Simulation summary

| formula | system | functional | remark | ground-state QTAIM charge of Si [e] | Bader charge on core-ionised Si, counting the hole's positive charge [e] |
|---|---|---|---|---|---|
| clean Si(100)-p(2×2) surface with asymmetric dimers | surface Si atom (bonded to 3 Si, and to Zr of the adsorbate; 0.1 Å below the adsorbate-free surface's top heavy atom; one of 2 alike) beside intact adsorbed Zr(NMe2)4, adsorbed at an areal density of 0.85/nm² | r²SCAN on r²SCAN+rVV10 geometries | - | -0.09 | -1.30 |
| amorphous SiO2 surface at a coverage of 4.1 Si-CH3 groups per nm² | surface Si atom (bonded to 2 O and C, and to I of the adsorbate; 1.8 Å below the adsorbate-free surface's top heavy atom) beside reacted HfI4 (split into HfI3 (on O) and I (on Si)), adsorbed at an areal density of 0.69/nm² | r²SCAN on r²SCAN+rVV10 geometries | one small patch, and a learned potential made the glass; other products may be lower | 2.89 | 2.28 |